DFT results

crystal & symmetry & system & method & remark & ΔEf [eV] \\
\hline
Pd6S & P-31c & neutral Pd-on-S antisite, 42-atom cell, Pd-rich & r²SCAN-L & doubtful: it includes the strain energy of another functional's geometry & 3.00 \\
Sn4S5Te3 & Pm & S_Te^{×} (site 2 of 3), 24-site supercell, all Δμ = 0 relative to the elemental phases & MACE-MPA-0 (machine-learned potential) & doubtful: it includes the strain energy of another functional's geometry & -0.49 \\
LaNiCu2 & R3m & neutral Cu vacancy (6-fold site), 32-atom cell, from the pure elements & DFT-HSE06 & doubtful: it includes the strain energy of another functional's geometry & 1.27 \\
Sn2Si4C5Ge & P2 & neutral C vacancy (site 1 of 3), 24-atom cell, from the pure elements & DFT-r2SCAN & - & -0.97 \\